DFT results

InVF3 [Pm-3m, no. 221] was studied in r2SCAN+U, where its pressure derivative of the band gap equals -23.1 meV/GPa, its calculated change in band gap per unit volumetric strain equals 1.83 eV, its calculated direct band gap deformation potential ∂E_g,dir/∂ln V equals 1.83 eV, its d(log moment)/d(log volume) equals 0.09 and its bulk modulus under hydrostatic loading equals 79.3 GPa.

BaW16O42(P2O7)2 [C2/m, no. 12] was studied in r2SCAN+U, where its reflectivity at 450 nm equals 9 %, its reflectivity at 550 nm equals 4 %, its reflectivity at 633 nm equals 29 % and its reflectivity at 650 nm equals 30 %.

Within r2SCAN, Ba3Ta2O7 [I4/mmm] is found to have a reflectance dip wavelength of 550 nm and a reflectance at the local minimum of the reflection spectrum of 3 %.

Nb5Ge3C [P63/mcm] was studied in r2SCAN, where its modulus of rigidity (G) equals 112 GPa, its tensile modulus equals 283 GPa, its Poisson's coefficient ν equals 0.26, its density equals 8.36 g/cm^3, its bulk modulus under hydrostatic loading equals 193 GPa and its universal elastic anisotropy (A_U) equals 0.05.

Ca3La2Sb3O14 [C2/m, no. 12] was studied in r2SCAN, where its K_0 equals 141 GPa.

beta-zinc orthoarsenite was studied in r2SCAN + SOC, where its valence-band spin splitting Δ_v equals 0.00 meV, its VB spin-splitting coefficient α equals 0.00 eV Å, its conduction-band spin splitting equals 0.00 meV and its SOC-induced spin-splitting parameter α (conduction band) equals 0.00 eV Å.

Rh(NH3)3Cl3 (rhodium triammine trichloride) [P21/m, no. 11] was studied in r2SCAN+rVV10, where its energy above hull (E_hull) equals 0.0 meV/atom, its crystal binding energy relative to isolated atoms equals 3.49 eV/atom and its density equals 2.53 g/cm^3.

Within r2SCAN, Sc2Se2S [C2/m, no. 12] is found to have an average Bader volume per Sc atom of 10.6 Å3, an average Bader volume per Se atom of 32.6 Å3 and an average Bader volume per S atom of 32.2 Å3.

RbCuIrCl6 [C2, no. 5] was studied in r2SCAN+rVV10 shifted to the HSE06 gap, where its c-axis refractive index at 589 nm equals 1.84, its refractive index n_b at 589 nm equals 2.73 and its real part of the refractive index for E ∥ a at 589 nm equals 3.34.

Within r2SCAN, Y2ScCu4Ge4 [Immm, no. 71] is found to have a worst-axis resistivity scaling figure of merit ρ_0 × λ of 50.7 ×10⁻¹⁶ Ω m².

Within r2SCAN, TiRhIrGe [I-4m2, no. 119] is found to have a ratio of absorption cross-section to particle volume for a small sphere suspended in water at wavelengths of 400 to 700 nm of 7.0 μm²/μm³ and a ratio of absorption cross-section to particle volume for a small sphere suspended in water at wavelengths of 700 to 1350 nm of 2.8 μm²/μm³.

Within r2SCAN+rVV10, Rb2La2CeS6 [C2/m, no. 12] is found to have a formation energy from the elements of -2.12 eV/atom.

WPdAu [P4/nmm] was studied in r2SCAN, where its modulus of rigidity (G) equals 44.0 GPa, its tensile modulus equals 123 GPa, its Poisson's coefficient ν equals 0.40, its density equals 16.8 g/cm^3, its bulk modulus under hydrostatic loading equals 200 GPa and its universal elastic anisotropy (A_U) equals 3.3.

Sc2Si9B36C [Cm, no. 8] was studied in r2SCAN, where its K/μ equals 1.24, its longitudinal sound velocity equals 11.8 km/s, its shear-wave speed c_s equals 7.34 km/s, its mean acoustic wave velocity equals 8.08 km/s, its Θ_D equals 1119 K and its minimum lattice thermal conductivity equals 3.2 W/mK.

Cu5Ge [Cmmm, no. 65] was studied in r2SCAN, where its CIE 1976 lightness equals 84, its CIE 1976 a* coordinate equals 6, its b* equals 9 and its chroma in the CIE L*a*b* colour space equals 11.

BiCrO4 [P2/c, no. 13] was studied in HSE06, where its calculated E_g (direct) equals 1.45 eV.

Within r2SCAN+rVV10, Sn2PO4 [C2, no. 5] is found to have a 5s orbital population per Sn atom (occupied states) of 1.6, a Sn 5s-band center vs. E_F (occupied states) of -6.25 eV, a 5p orbital population per Sn atom (occupied states) of 1.5, a Sn 5p-band center vs. E_F (occupied states) of -4.38 eV, a 3p orbital population per P atom (occupied states) of 1.1 and a P 3p-band center vs. E_F (occupied states) of -7.83 eV.

Within r2SCAN+U, Mn2Si2O7 [C2/m, no. 12] is found to have a hole effective mass along the b axis of 3.3 m0, an effective hole mass along a direction 8° from the a axis of 4.1 m0 and a hole effective mass at 8° from the c* axis of 8.0 m0.

Within r2SCAN+U, InV(PO4)2 [C2/m, no. 12] is found to have a net magnetic moment μ of 0.00 μ_B/atom.

Within r2SCAN shifted to the HSE06 gap, Li3Ca2TaO6 [C2/m, no. 12] is found to have a n(589 nm) nearly ⊥ ab of 1.84, a n(589 nm) at 4° from the a axis of 1.89 and a refractive index n_b at 589 nm of 1.90.

Ca4Pd2PtAg [R-3m, no. 166] was studied in r2SCAN, where its cell volume per atom equals 22.1 Å3/atom.

Within r2SCAN, ZrPd15Sn4 [P4/mmm, no. 123] is found to have a cell volume per atom of 16.0 Å3/atom.

Within r2SCAN + SOC, C10H8O2 [P-1, no. 2] is found to have a r2SCAN band gap with spin-orbit coupling of 2.96 eV.

Within r2SCAN, LiAc2RuO6 [P21/c, no. 14] is found to have a net magnetic moment μ of 0.00 μ_B/atom.

Within r2SCAN, SrNiIrP2 [I-4m2, no. 119] is found to have a cell volume per atom of 17.9 Å3/atom.

Within r2SCAN, Ni5Cu [Amm2, no. 38] is found to have a Ni 3d partial density of states at the Fermi level per eV per Ni atom of 1.35 and a Cu 3d partial density of states at the Fermi level per eV per Cu atom of 0.20.

Within r2SCAN+rVV10, the Mössbauer signal from 121Sb nuclei in Na3Pu2SbTe6 [C2/m, no. 12] is found to have a Sb Mössbauer isomer shift with respect to InSb of -7.14 mm/s, a Sb quadrupole coupling constant of 1.73 mm/s, a V_zz(Sb) of -3.94 ×10²¹ V/m² and a Sb quadrupolar asymmetry parameter η_Q of 0.08.

Within r2SCAN, Pu(TeO3)2 [P21/c, no. 14] is found to have an energy above hull (E_hull) of 6 meV/atom, a crystal binding energy relative to isolated atoms of 4.65 eV/atom, a density of 7.18 g/cm^3 and an energy of formation including the spin-orbit interaction of -1.896 eV/atom.

C20H26N4O6 [P-1, no. 2] was studied in r2SCAN+rVV10, where its m_e* equals 5.50 m0.

Within r2SCAN, Mg6PdAg5 [P2/m] is found to have an average partial charge on magnesium by Bader partitioning of 1.56 e, an average partial charge on palladium by Bader partitioning of -1.99 e and an average partial charge on silver by Bader partitioning of -1.47 e.

Within r2SCAN, BaZn2Al3 [P6/mmm, no. 191] is found to have a CIE 1976 lightness of 86, a CIE 1976 a* coordinate of 0.00, a b* of 0.00 and a chroma in the CIE L*a*b* colour space of 0.00.

Within r2SCAN, PmAg2PuO6 [R-3, no. 148] is found to have a net magnetisation without the 4f contribution of 0.00 μB per formula unit.